DFT results

At the PBE level, Zn2As2O7 [C2/m] (at 3 GPa) shows a calculated band gap of 1.85 eV.
According to PBE, MnPtNi6 [P4/mmm] has a ρ_calc of 10.56 g/cm³, a mean nearest-neighbour (NN) spacing of 2.535 angstrom, an a of 5.116 angstrom, a c of 3.619 angstrom and an average of the 12 shortest interatomic distances from the Pt site of 2.572 angstrom.
According to LDA, trigonal MoReS3Te [P3m1, #156] (under 2 GPa pressure) has a magnetic moment of 0.00 μ_B/atom.
According to PBE+D3(BJ), Bi2Sb2S3Se3 [R3m] (+1% uniaxial strain along [1-100]) has a me* of 0.19 m_0.
At the PET-MAD-S 1.6 (machine-learned potential) level, orthorhombic HfSnO4 [Pmn21, #31] (under 20 GPa pressure) shows an average volume per atom of 11.3 Å^3/atom.
According to PBEsol, rhombohedral NaNbSe3 [R3c, #161] has a formation enthalpy of -0.71 eV/atom.
At the PBEsol level, monoclinic In2NSb [Cm, #8] (uniaxially strained by -2.4% along [100]) shows an energy difference ΔE with respect to the unstrained lattice of 3.823 meV/atom and a uniaxial tensile stress (negative in compression) of -1.999 GPa.
According to MACE-MPA-0 (machine-learned potential), orthorhombic Li3FeN2 (lithium iron nitride) [Ibam, #72] (sheared by +5.4% between the [001] and [100] axes) has an energy difference ΔE with respect to the unstrained lattice of 3.805 meV/atom and a shear stress τ of 2.391 GPa.
At the GFN1-xTB (tight binding) level, wurtzite aluminium phosphide ((0001)-plane biaxial strain: +2%, cell clamped out of plane) shows a softest optical mode frequency at q = 0 (negative if unstable) of 97.39 cm-1.
At the PBEsol level, β′-NbRu (under 5 GPa pressure) shows a Fermi velocity averaged over the Fermi surface of 4.751 10⁵ m/s.
According to PET-OMat-S (machine-learned potential), rhombohedral La4HfZr2O12 [R-3, #148] (uniaxially strained by -1% along [11-20]) has an average volume per atom of 13.9 Å^3/atom.
At the PET-OMat-S (machine-learned potential) level, GaAlP2 [P-4m2] (-0.8% biaxial strain in the (100) plane) shows an energy difference ΔE with respect to the unstrained lattice of 1.429 meV/atom and an average of the two in-plane principal stresses (tension taken as positive) of -1.381 GPa.
At the GW (G0W0 from PBE) level, 2H-SiC [P63mc] shows a calculated Eg^dir of 4.968 eV. In experiments on SiC (cubic, F-43m), the smallest direct gap is 6.0 eV (300 K).
According to PET-OMat-S (machine-learned potential), orthorhombic HfTiZr2S8 [C222, #21] (ε_biax = -1.5% in the (100) plane) has an energy difference ΔE with respect to the unstrained lattice of 2.272 meV/atom and an average of the two in-plane principal stresses (tension taken as positive) of -1.032 GPa.
At the PBE level, TaWN2 [Pmm2] (+3% biaxial strain in the (010) plane) shows an a of 2.980 angstrom, a unit cell dimension b of 2.870 angstrom, a c of 5.192 angstrom, a ρ_calc of 14.69 g/cm³, a mean nearest-neighbour (NN) spacing of 2.240 angstrom and a min. Ta–1NN distance of 2.245 angstrom.
At the HSE06@PBE level, triclinic SnGeSb4Se8 [P1, #1] (remark: doubtful: the step to a band edge, which was taken from another method's bands, may not hold here) shows a calculated band gap of 0.50 eV.